| formula | space group | theory | calculated bandgap energy [eV] |
|---|---|---|---|
| TiWCO | R3m, no. 160 | DFT-PBEsol | 0.00 |